Computed values

compound & symmetry & system & theory & remark & result \\
\hline
Al$_5$Lu$_3$O$_{12}$ & Ia$\bar{3}$d, No. 230 & $\mathrm{Hf_{Lu}}$ defect, 1 out of 12 & AM05 & doubtful: it includes the strain energy of another functional's geometry & substitution energy 2.3 eV \\
Al$_2$CuNi & R3m, No. 160 & (11$\bar{2}$0) facet, 4.1-Å-thick slab & HSE & - & work function 4.3 eV \\
RuPtZnAl & F-43m & neutral Al vacancy, 32-atom cell & HSE & - & density of states within about 0.4 eV of the Fermi level 0.311 states/eV per atom \\
4Hc-TaSe$_2$ & P6$_3$mc, No. 186 & $\mathrm{Sn_{Se}}$ defect (site 1 of 4), 1 out of 24 & PET-OMAD-S (machine-learned potential) & doubtful: it includes the strain energy of another functional's geometry & substitution energy 2.0 eV \\
Ag2HPO4 & P3112 & Pt substituting for Ag (5-fold site), 1 in 6 & r2SCAN+rVV10 & - & theoretical widest gap near the Fermi level 1.295 eV; theoretical gap between filled and empty levels 0.168 eV \\
KNa2VO4 & I-42m & (100) surface, 14.3 Å film & HSE03 & - & theoretical band gap 4.7 eV \\
Ag$_2$Ba & P6/mmm, No. 191 & (11$\bar{2}$0) facet, 14.4-Å-thick slab & r²SCAN & - & surface energy 0.7 J/m² \\
CdSe & Fm-3m & Re substituting for Cd, 1 in 16 & r²SCAN & doubtful: the moment doesn't fit the electron count, so bands are partly filled on this k-mesh & theoretical gap between filled and empty levels 0.000 eV \\